Simulation summary

According to DFT (PBEsol), SrCa4Mg [P4/mmm] (remark: without LO-TO splitting) has a highest zone-center phonon of 195 cm⁻¹. At the DFT (LDA) level, Ge3Si [P21/m] (+2% biaxial strain in the (001) plane) (remark: without LO-TO splitting) shows a highest zone-center phonon of 457 cm⁻¹. According to SevenNet-0 (machine-learned potential), Mn5Pd [Amm2] (remark: without LO-TO splitting) has a highest zone-center phonon of 304 cm⁻¹. At the MACE-MPA-0 (machine-learned potential) level, Ag4Ir5 [I4/mmm] (remark: without LO-TO splitting) shows a highest zone-center phonon of 158 cm⁻¹.